Calculated properties

- rhombohedral PbY2I2 (R-3m, #166): r2SCAN+rVV10 effective mass of electrons in the (001) plane 0.27 m_0
- tetragonal MnRhCu2 (P4/mmm, #123): DFT (r2SCAN) number of electrons in occupied 3d states per Mn atom 5.5, band center ε_3d − E_F of occupied Mn states -3.03 eV, number of electrons in occupied 4d states per Rh atom 8.6, band center ε_4d − E_F of occupied Rh states -2.39 eV, number of electrons in occupied 3d states per Cu atom 9.7, band center ε_3d − E_F of occupied Cu states -2.86 eV
- Mg3ZrAg4 (P4/mmm): DFT (r2SCAN) intraband plasma frequency 6.14 eV, r.m.s. Fermi speed 8.36 ×10⁵ m/s, λ × ρ_0 11.3 ×10⁻¹⁶ Ω m², minimum plasma energy ħω_p 5.22 eV, largest principal plasma frequency 6.56 eV, ρ_0λ along the best axis 9.84 ×10⁻¹⁶ Ω m²
- orthorhombic YIn (Cmcm, #63): DFT (r2SCAN) unscreened Drude ħω_p 3.23 eV, lowest of the three principal unscreened plasma energies 2.57 eV, lowest bulk plasmon energy 12.13 eV, plasmonic FOM (−Re ε/Im ε) at 633 nm 0.01, solar absorptivity of the opaque material 51 %, visible transmittance T_vis at a film thickness of 10 nm 40 %
- tetragonal Ni3PtSi2 (P4mm, #99): DFT (r2SCAN) Re ε_r at 633 nm wavelength 2.8, imaginary part of the dielectric function at 633 nm 21
- trigonal SrSn(SO4)2 (P-3, #147): r2SCAN shifted to the HSE06 gap RI at 589 nm (polarization ⊥ c) 1.73, index of refraction along c at a wavelength of 589 nm 1.78
- tetragonal HoMn2Ge2 (I4/mmm, #139): DFT (r2SCAN) (remark: 4f moments left out) slope of ln(magnetic moment) vs. ln(volume) 0.72, bulk modulus 86.6 GPa
- TlCrO4F (C2/m): hybrid DFT (HSE06) calculated bandgap 3.21 eV
- orthorhombic Ni3Ge2 (Cmcm, #63): DFT (r2SCAN) unscreened Drude ħω_p 5.38 eV, lowest of the three principal unscreened plasma energies 4.36 eV, lowest bulk plasmon energy 18.86 eV, plasmonic FOM (−Re ε/Im ε) at 633 nm 0.03, solar absorptivity of the opaque material 41 %, visible transmittance T_vis at a film thickness of 10 nm 24 %
- trigonal Cs3AgMg2Br8 (P-3m1, #164): r2SCAN+rVV10 effective mass of electrons 0.42 m_0
- orthorhombic Nb2Co3Ni3 (Pmmm, #47): DFT (r2SCAN) unscreened Drude ħω_p 3.07 eV, lowest of the three principal unscreened plasma energies 2.82 eV, lowest bulk plasmon energy 9.80 eV, solar absorptivity of the opaque material 36 %, visible transmittance T_vis at a film thickness of 10 nm 8 %, bandwidth of hyperbolic dispersion 0.00 eV
- tetragonal CaMg6VO8 (P4/mmm, #123): r2SCAN+U average Ca Bader charge 1.46 e, average Mg Bader charge 1.75 e, average V Bader charge 1.46 e, average O Bader charge -1.68 e
- CaCoRuB2 (I-4m2): DFT (r2SCAN) D(E_F) 0.53 per eV per atom
- Ni6Ir2Ge (P-1): DFT (r2SCAN) Fermi-level DOS including spin-orbit effects 1.06 per eV per atom
- cubic ZrCoRhIn (F-43m, #216): DFT (r2SCAN) intraband plasma frequency 3.37 eV, r.m.s. Fermi speed 4.80 ×10⁵ m/s, λ × ρ_0 21.1 ×10⁻¹⁶ Ω m²
- monoclinic Sn5S2Br6 (C2/m, #12): r2SCAN+rVV10 distance to the convex hull 12 meV per atom, atomization energy per atom 3.22 eV/atom, D_calc 4.90 g/cc, ΔE_f with SOC -0.713 eV/atom
- monoclinic Na2Zn2(C2O4)3·2H2O (P21/c, #14): r2SCAN+rVV10 hydrostatic pressure coefficient of the energy gap -44.9 meV/GPa, calculated V(dE_g/dV) 1.26 eV, calculated slope of the minimum direct gap vs. ln(V/V_0) 1.23 eV, bulk modulus 28.0 GPa
- RbLiScF5 (C2/c): DFT (r2SCAN) VB1–VB2 splitting 0.00 eV
- monoclinic C12H14O4S (P21, #4): r2SCAN+rVV10 number of electrons in occupied 3p states per S atom 2.8, mean energy of the filled sulfur 3p states measured from the valence band edge -4.51 eV
- tetragonal MnGa (I4/mmm, #139): DFT (r2SCAN) unscreened Drude ħω_p 4.74 eV, lowest of the three principal unscreened plasma energies 3.54 eV, lowest bulk plasmon energy 14.44 eV, plasmonic FOM (−Re ε/Im ε) at 633 nm 0.05, solar absorptivity of the opaque material 42 %, visible transmittance T_vis at a film thickness of 10 nm 22 %
- orthorhombic LaPd10Pt2 (Fmmm, #69): DFT (r2SCAN) d_NN(Pd–Pd) 2.63 Å, d_NN(Pt–Pt) 2.63 Å, nearest-neighbour La–Pd distance 3.17 Å
- monoclinic ordered Y3CTe1.5Se0.5 (C2/m, #12): DFT (r2SCAN) ε_2 at 0.5 eV excluding the intraband (Drude) term 6.4, ε_2 at 0.75 eV excluding the intraband (Drude) term 10, ε_2 at 1 eV excluding the intraband (Drude) term 6.4, ε_2 at 1.25 eV excluding the intraband (Drude) term 4.6, ε_2 at 1.5 eV excluding the intraband (Drude) term 2.9, ε_2 at 2 eV excluding the intraband (Drude) term 7.4
- SrAu3Ga4 (P4/mmm): DFT (r2SCAN) mean Bader atomic volume of strontium 19.2 Å³, mean Bader atomic volume of gold 26.6 Å³, mean Bader atomic volume of gallium 16.5 Å³
- orthorhombic Fe3Rh4Pt (Pmma, #51): DFT (r2SCAN) mean atomic volume 13.6 Å3/atom
- monoclinic Sc2PdGa2 (C2/m, #12): DFT (r2SCAN) Sc 3d contribution to N(E_F) in states per eV per Sc atom 0.72, Pd 4d contribution to N(E_F) in states per eV per Pd atom 0.18, Ga 4s contribution to N(E_F) in states per eV per Ga atom 0.021, Ga 4p contribution to N(E_F) in states per eV per Ga atom 0.40
- CaPd3Si2 (P6/mmm): DFT (r2SCAN) mean Bader atomic volume of calcium 13.8 Å³, mean Bader atomic volume of palladium 20.1 Å³, mean Bader atomic volume of silicon 14.0 Å³
- KCdPaCl6 (P-31c): r2SCAN+rVV10 distance to the convex hull 157 meV per atom, atomization energy per atom 3.78 eV/atom, D_calc 3.56 g/cc, ΔE_f with SOC -1.886 eV/atom
- orthorhombic BaIn2ThCl8 (Pmmm, #47): r2SCAN+rVV10 VB1–VB2 splitting 0.24 eV
- orthorhombic Mg3Ni2Cu (Cmmm, #65): DFT (r2SCAN) calculated bandgap 0.00 eV
- monoclinic WO(AsO4) (C2/c, #15): r2SCAN+U bulk modulus divided by modulus of rigidity 1.47, longitudinal sound velocity 4.94 km/s, S-wave velocity V_S 2.95 km/s, v_m 3.27 km/s, Debye temperature (Θ_D) 413 K, minimal lattice thermal conductivity (k_min) 1.1 W/m-K
- tetragonal LaBiCu2O2Se2 (P4mm, #99): DFT (r2SCAN) bulk modulus divided by modulus of rigidity 2.87, longitudinal sound velocity 3.92 km/s, S-wave velocity V_S 1.91 km/s, v_m 2.15 km/s, Debye temperature (Θ_D) 245 K, minimal lattice thermal conductivity (k_min) 0.63 W/m-K
- rhombohedral LiLa2FeO6 (R-3, #148): r2SCAN+U net spin moment 0.00 Bohr magnetons per atom